Q: What does DFT-HSE06 give for a Rh substitutional (Rh_Ge) in Ge?
A: The distance from the Rh atom to its nearest neighbour, Ge (charge -1) is 2.32 Å and the displacement of the Rh atom from the lattice site (charge -1) is 0.30 Å.